Computed values

GdHgGa (space group P63/mmc) by DFT-LDA -> total magnetic moment per atom 2.41 μ_B/atom